Calculations on a SiHI2 surface species on NiSi(010) with Ni and Si in the outermost layer (axis lengths b < a < c) with rev-vdW-DF2 (remark: a bond is so stretched that an adsorbate may be little more than its pieces; some starts fell apart, so it may be short-lived) yield a shortest I-Ni distance (adsorbate I, surface Ni) of 2.61 Å, a shortest Si-Ni distance (adsorbate Si, surface Ni) of 2.18 Å, a shortest I-Si distance (adsorbate I, surface Si) of 2.85 Å, a r(Si–H) within the adsorbate of 1.50 Å and a r(Si–I) within the adsorbate of 2.62 Å.